At the RPBE ΔSCF on r2SCAN+rVV10 geometries level, a surface Cu atom (bonded to 8 Cu, and to Hf of the adsorbate; 0.3 Å below the adsorbate-free surface's top heavy atom) beside intact adsorbed HfCl4 on bare Cu(100) (coverage 0.99 per nm²) (remark: its lab check passed, but had no case like this) shows a core-level Cu 2p3/2 binding energy (from the Fermi level, calibrated to one measured line) of 933.27 eV and a core-level Cu 2p3/2 binding-energy shift (relative to the substrate's own line) of 0.46 eV.
At the HSE06 ΔSCF on r2SCAN+rVV10 geometries level, a surface Cu atom (bonded to H and O; 1.1 Å below the adsorbate-free surface's top heavy atom; one of 3 alike) beside reacted trisilylamine (split into H8NSi3 (on Cu and O) and H (on Cu)) on bare Cu2O (111) substrate (surface concentration Γ = 0.81 nm⁻²) (remark: its lab check passed, but had no case like this; another termination may be more stable; the surface is metastable, as it has a lower form; its calibration, in a metal, may not carry over; other products may be lower; less sure for a transition metal in a compound) shows a core-level Cu 2p3/2 binding energy (from the vacuum level of the adsorbate-free surface, calibrated to one measured line) of 938.13 eV.